Within LAK, AlBN2 (space group P3m1) (-3.6% biaxial strain in the (0001) plane) is found to have an energy relative to the unstrained cell of 43.03 meV/atom and a mean in-plane stress, positive in tension of -24.48 GPa. Within GGA-PBEsol, ordered In1.5Al0.5O3 (space group R3, No. 146) (+0.75% uniaxial strain along [1-100]) is found to have an energy relative to the unstrained cell of 0.408 meV/atom and a uniaxial stress, positive in tension of 1.647 GPa.